DFT-PBEsol predicts that Sc2AlInO6 (P21/c) (remark: doubtful: the cell and its end members may not have kept one structure) has a ScAlO3–ScInO3 mixing energy (Pnma endmembers as reference) of 19.71 meV atom⁻¹.